First-principles data

Sr(OH)$_2$·H$_2$O (space group Pc)
functional: r2SCAN+rVV10
mass density: 3.10 g/cm3
ΔE vs. competing phases: 29 meV/atom
cohesive energy (E$_{coh}$): 4.13 eV per atom

Fe$_3$Co$_4$Ge (space group P4/mmm)
functional: r2SCAN
mass density: 8.56 g/cm3
ΔE vs. competing phases: 6 meV/atom
cohesive energy (E$_{coh}$): 4.80 eV per atom
Fermi-level density of states: 0.24 per eV per atom

RbOH (space group P4/nmm)
functional: r2SCAN
mass density: 3.60 g/cm3
ΔE vs. competing phases: 40 meV/atom
cohesive energy (E$_{coh}$): 3.34 eV per atom
observed: RbOH (P21/m): density = 3.203 g/cm³ (284 K)

elpasolite Cs$_2$KCrF$_6$
functional: r2SCAN+U
mass density: 4.30 g/cm3
ΔE vs. competing phases: -57 meV/atom

NiMnSe2 (space group C2)
functional: r2SCAN
mass density: 5.10 g/cm3
cohesive energy (E$_{coh}$): 3.81 eV per atom

Ga$_4$BiSb$_3$ (space group I$\bar{4}$2m)
functional: PBE
mass density: 5.74 g/cm3
ΔE vs. competing phases: 6 meV/atom
cohesive energy (E$_{coh}$): 2.76 eV per atom
Fermi-level density of states: 0.014 per eV per atom

Cs2GdInO4 (space group P21)
functional: r2SCAN
mass density: 5.48 g/cm3
ΔE vs. competing phases: 45 meV/atom
cohesive energy (E$_{coh}$): 4.60 eV per atom

OsC$_3$O$_3$I$_2$ (space group C2/m)
functional: r2SCAN+D3
mass density: 4.44 g/cm3
ΔE vs. competing phases: 29 meV/atom

α-ZnC$_2$O$_4$·2H$_2$O
functional: r2SCAN+rVV10
mass density: 2.72 g/cm3
ΔE vs. competing phases: 36 meV/atom
cohesive energy (E$_{coh}$): 4.59 eV per atom

NaCrGe$_2$O$_6$ pyroxene
functional: r2SCAN+U
mass density: 4.59 g/cm3
ΔE vs. competing phases: -18 meV/atom

NaGaTi$_2$O$_6$ (space group Pm), ISPIN = 1
functional: r2SCAN
mass density: 3.70 g/cm3
cohesive energy (E$_{coh}$): 5.83 eV per atom

trirutile-type LiFe$_2$F$_6$
functional: PBE
mass density: 3.74 g/cm3
ΔE vs. competing phases: -33 meV/atom
cohesive energy (E$_{coh}$): 4.36 eV per atom

LiNiO$_2$ (space group C2/m)
functional: r2SCAN+U+rVV10
mass density: 4.90 g/cm3
ΔE vs. competing phases: 9 meV/atom
observed: LiNiO2 (layered, R-3m): density = 4.7 g/cm³

rhombohedral perovskite LaMnO$_3$
functional: r2SCAN+U
mass density: 6.65 g/cm3
Fermi-level density of states: 0.05 per eV per atom
observed: density = 6.785 g/cm³ (trigonal R-3c, polycrystal, XRD Rietveld)

Fe$_2$CoN (space group C222$_1$)
functional: r2SCAN
mass density: 7.51 g/cm3
ΔE vs. competing phases: 203 meV/atom
cohesive energy (E$_{coh}$): 4.69 eV per atom
Fermi-level density of states: 0.41 per eV per atom

ordered Cs$_{0.5}$K$_{0.5}$TaS$_3$ (space group P3m1)
functional: r2SCAN+rVV10
mass density: 4.59 g/cm3
cohesive energy (E$_{coh}$): 4.99 eV per atom